First-principles data

The reaction GaMe3 → GaMe2* + Me* (dissociative adsorption) on bare (0001) face of low quartz (SiO2) terminated by siloxane groups (1.44 nm² cell) was studied in RPBE//r2SCAN+rVV10 (remark: not checked against measurements), where its ΔE_ads of the pre-reaction complex (negative when bound) equals 0.28 eV. Within r2SCAN-D4/SMD//B3LYP-D4, Si nitride Si-N bond cleavage by H2PO4⁻ (Si(NH2)(OH)2-NHSiH3 cluster, aqueous phase) (3 further explicit waters, etchant at 1 mol/L, associative path) (remark: this method missed its lab check; probably overstates the barrier, as another protonated group would leave first; ωB97M-V's Si-N barriers are far below those from measured etch rates) is found to have a Gibbs energy of activation at 25 °C taken as the largest increase from the reactants or any preceding minimum of 32.7 kJ/mol and a log10 of the Eyring rate constant per bond (s⁻¹) at 25 °C and 1 M etchant of 7.1. Within r²SCAN, a Ga atom (bonded to 4 O; to 5 O without the defect; 3.03 Å from the defect) at an O vacancy holding one H (charge +1; as H on metal; the missing O was bonded to 1 In and 3 Ga; nearest metals Ga at 1.9 Å, Ga at 1.9 Å, Ga at 2.4 Å, In at 2.7 Å and Ga at 3.2 Å) in amorphous In-Ga mixed oxide with a molar In-to-Ga ratio of 1:2 (remark: not checked against measurements; a learned potential made the glass; without the cell's charged background, about 0.2 eV higher per unit of positive charge; with the core hole its sign may differ) is found to have an initial-state chemical shift of the Ga 1s binding energy from its mean in the defect-free film of 0.20 eV and an initial-state Ga 1s core-level binding energy shift relative to the same atom in the defect-free structure of 0.13 eV. Within rev-vdW-DF2, the reaction Ir(EtCp)(chd)* → Ir(cyclo[C(CHCH3)CHCHCHCH])(chd)* + H* on Ir(211) precovered with 7.7 CO per nm² (1.82 nm² cell, chd: 1,3-cyclohexadiene) (remark: this method missed its lab check on clean surfaces' barriers; an adsorbate's ring lies on the surface, and has nearly left its metal; the barrier may be far too high, as the path may not begin at the reactant's lowest pose) is found to have a transition-state energy relative to the adsorbed reactant of 1.43 eV. Within r2SCAN-D4/SMD//B3LYP-D4, the bond-cleaving attack of HF, accompanied by HCl, on the Si–N bond of the Si3N4 cluster model Si(NHSiH3)F2-NHSiH3 in water (3 further explicit waters, etchant at 1 mol/L, its parts already together, an alternative to the lowest path found, associative path) (remark: this method missed its lab check; ωB97M-V's Si-N barriers are far below those from measured etch rates) is found to have a Gibbs energy of activation at 25 °C taken as the largest increase from the reactants or any preceding minimum of 55.9 kJ/mol. Ca_Al–Zr_Al in corundum (Al2O3) (charge 0, atom: Zr with 6 O at 2.02 to 2.08 Å, part of the defect) was studied in PBEsol ΔSCF on r2SCAN geometries (remark: such values missed their lab check, which had only other elements), where its Zr 3d BE shift referenced to the zirconium-on-aluminum defect with charge +1 equals -0.67 eV. The band of the Hf-O stretch of O bonded to C and Hf (mixed with the O-C stretch of CH3 bonded to O; 2 modes per cell) at the reacting site after the step Si-H* + Hf(OMe)4 → Si-Hf(OMe)3* + MeOH on Si(100)-(2×1), with one H on each dimer atom (1.2 nm² cell) was studied in GGA-PBEsol (remark: the product may have lower forms), where its ω_harm (intensity-weighted mean) equals 496 1/cm. Within r2SCAN+rVV10, lone rhenium adatom on suspended monolayer 1H-WSe2 with one W vacancy and its entire first Se coordination shell of six atoms also vacant (where it lands) (remark: this method missed its lab check) is found to have an absolute out-of-plane displacement from the sheet mid-plane of 0.00 angstrom.